## Pb4Pt3Pd (P21/m, no. 11)
r2SCAN meta-GGA results
D_calc: 14.73 g/cm³
ΔE vs. competing phases: 70 meV atom⁻¹
cohesive energy of the solid: 4.29 eV per atom
density of states at the Fermi level: 0.36 per eV per atom

## Nb2BaCO3 (I4/mmm, no. 139)
r2SCAN meta-GGA results
net magnetic moment μ: 0.00 Bohr magnetons per atom

## Ni3ZnLi2O8(100) surface (P213, no. 198)
PET-MAD, on structures that it relaxed and DFT didn't results
remark: on (100), C next to Ni, H to O
MLIP energy of adjacent coadsorbed CH4 fragments (MLIP-relaxed structures): -1.19 eV

## ScHfZr2N4 (R-3m), interstitial H
r2SCAN meta-GGA results
E_bind (single H interstitial): -1.37 eV
relaxation volume of one H interstitial: 3.0 Å³
total magnetic moment of the cell with one extra H atom relative to the pristine cell: 0.00 μ_B

## BaAu2SiSe4 (I222)
r2SCAN+rVV10 results
volume: 27.0 Å³/atom

## Cu2ThTi2O7 (C2/m)
DD-r2SCANH with spin-orbit coupling results
Eg^dir − Eg (DD-r2SCANH): 0.00 eV

## W2Se3S (Cm)
r2SCAN meta-GGA results
D_calc: 8.30 g/cm³
ΔE vs. competing phases: 1 meV atom⁻¹
cohesive energy of the solid: 5.10 eV per atom

## K16Hg5Te8 (P4/mmm)
G₀W₀@r2SCAN (with r2SCAN's spin-orbit coupling added) results
calculated G0W0+SOC direct band gap: 1.91 eV
calculated minimum direct gap minus fundamental gap from G0W0 with spin-orbit coupling: 0.00 eV